DFT results

Ca3Ir2Ge4 in C2/m was studied in r2SCAN, where its average atomic basin volume of calcium from Bader analysis equals 13.8 Å³, its average atomic basin volume of iridium from Bader analysis equals 25.3 Å³ and its average atomic basin volume of germanium from Bader analysis equals 23.5 Å³.

Within r2SCAN, LuCuO2 in R-3m is found to have a band gap pressure coefficient of 21.7 meV/GPa, a theoretical ∂E_g/∂(ln V) of -2.85 eV, a theoretical slope of the minimum direct gap vs. ln(V/V_0) of 0.65 eV and a hydrostatic bulk modulus of 131 GPa.

Within r2SCAN, ScNi2Ge in P63/mmc is found to have an average atomic basin volume of scandium from Bader analysis of 10.4 Å³, an average atomic basin volume of nickel from Bader analysis of 14.6 Å³ and an average atomic basin volume of germanium from Bader analysis of 16.9 Å³.

TiNb3Mo in Cm was studied in r2SCAN, where its bare Drude plasma energy equals 5.14 eV, its minimum unscreened plasma energy over polarizations equals 4.70 eV, its lowest-energy plasmon equals 10.62 eV, its Q_LSP (−ε′/ε″) at 633 nm equals 0.22, its solar absorptance α_s (opaque) equals 32 % and its luminous transmittance of a 10 nm thick film equals 20 %.

Fr2RbYF6 in Fm-3m was studied in r2SCAN+SOC, where its spin splitting ΔE_VB equals 0.00 meV, its spin-splitting parameter α of the valence band equals 0.00 eV Å, its CB spin splitting equals 0.00 meV and its linear spin-splitting coefficient of the conduction band equals 0.00 eV Å.

Within r2SCAN, Cs2KAlH6 in Fm-3m is found to have an atomic volume of 17.3 Å³ per atom.

K2NiF4-type Cs2AgF4 in I4/mmm was studied in r2SCAN, where its wavelength of the dip in reflectivity equals 610 nm and its R_min at the reflectivity dip equals 3 %.

Y2In3Si2 in C2/m was studied in r2SCAN, where its real part of the dielectric constant at a wavelength of 633 nm equals -2.3 and its optical dielectric constant (imaginary part, 633 nm) equals 29.

Y3Zr3RuBi2 in P-62m was studied in r2SCAN+rVV10, where its Bi quadrupolar coupling constant C_Q (absolute value) equals 113 MHz and its highest Bi NQR frequency equals 18.8 MHz.

CoMn2N2 in I4/mmm was studied in r2SCAN, where its modulus of rigidity (G) equals 102 GPa, its E equals 248 GPa, its Poisson's coefficient ν equals 0.21, its calculated density equals 6.54 g cm⁻³, its hydrostatic bulk modulus equals 144 GPa and its universal elastic anisotropy index equals 0.38.

GdAlH6 in R-3m was studied in r2SCAN, where its hole effective mass in the ab plane equals 1.1 m₀ and its c-axis hole mass m_h,c equals 0.62 m₀.

Within r2SCAN, ordered W2.5Mo0.5Cr2 in P4/mmm is found to have a g(E_F) of 0.48 per eV per atom.

Within r2SCAN+rVV10 shifted to the HSE06 gap, Cs2TiTe2Se in P-1 is found to have a theoretical optical absorption onset relative to E_g of 0.08 eV, a lowest photon energy with direct absorption coefficient α_dir ≥ 10 μm⁻¹ of 2.44 eV, an α_direct at λ = 589 nm of 2.1 per μm and a photovoltaic efficiency limit of a 0.5 μm film from direct optical transitions of 23.7 %.

Within r2SCAN+U+rVV10, Rb2NiBr5 in I4mm is found to have a density of states effective mass for electrons of 2.2 m₀, an effective conduction band density of states (300 K) of 8.4e+19 per cm³, an energy offset of the next same-spin conduction band of 4.60 eV, an energy offset to the CBM of the other spin channel of 1.47 eV, a hole effective mass of 1.1 m₀ and a hole DOS effective mass of 4.3 m₀.

La3Mg2Pd2Si4 in Immm was studied in r2SCAN, where its atomic volume equals 22.1 Å³ per atom.

Within r2SCAN+rVV10 shifted to the HSE06 gap, InTe in P63/mmc is found to have a RI at 589 nm (polarization ⊥ c) of 3.42 and a refractive index n_c at 589 nm of 3.51.

AuHf4S8 in F-43m was studied in r2SCAN, where its NN Au–S separation equals 2.43 Å and its NN Hf–S separation equals 2.54 Å.

Within r2SCAN, Ca12Rh5 in I4/m is found to have a worst-axis resistivity scaling figure of merit ρ_0 × λ of 44.9 ×10⁻¹⁶ Ω m².

Cu4Au3In in Pmma was studied in r2SCAN, where its electronic density of states N(E_F) with SO coupling equals 0.29 per eV per atom.

Within r2SCAN+U, Fe3OF5 in Cmmm is found to have an average electron effective mass of 44.00 m₀.

Zr3Ta2C5 in R-3m was studied in r2SCAN (remark: metallic, and in good metals electrons carry most of the heat), where its electronic contribution to the thermal conductivity at 300 K (Wiedemann–Franz law) equals 32 W/m-K, its bulk modulus divided by modulus of rigidity equals 1.34, its longitudinal wave speed c_L equals 7.58 km/s, its shear-wave speed c_s equals 4.64 km/s, its mean sound velocity v_m equals 5.12 km/s, its θ_D equals 663 K and its theoretical minimum κ_L equals 1.8 W/m-K.

Within r2SCAN, Y3RhPt2Zn3 in P-62m is found to have an average atomic basin volume of yttrium from Bader analysis of 14.9 Å³, an average atomic basin volume of rhodium from Bader analysis of 22.7 Å³, an average atomic basin volume of platinum from Bader analysis of 28.2 Å³ and an average atomic basin volume of zinc from Bader analysis of 16.6 Å³.

CaPdCuP2 in I-4m2 was studied in r2SCAN, where its 4d orbital population per Pd atom (occupied states) equals 9.3, its band center ε_4d − E_F of occupied Pd states equals -3.90 eV, its 3d orbital population per Cu atom (occupied states) equals 9.7, its band center ε_3d − E_F of occupied Cu states equals -3.51 eV, its 3p orbital population per P atom (occupied states) equals 4.1 and its band center ε_3p − E_F of occupied P states equals -4.60 eV.

V2O2(OH)3 in Cm was studied in r2SCAN+U+rVV10, where its largest sphere-integrated spin magnetic moment equals 1.34 μ_B.